Crystal  Symmetry  System  Theory  Theoretical band gap [eV]
Hf2ZrCo  Cmc2_1, No. 36  -1.6% uniaxial strain along [100]  HISS  0.00
GaAlBi2  Pmm2  -1.5% biaxial strain in the (001) plane  r2SCANh  0.18
Rb2LiAuH6  I4/mmm, No. 139  +1% uniaxial strain along [100], other dimensions held  PBEsol+D3  2.51
Rb2LiScH6  Fm-3m, No. 225  -  HSE12  4.55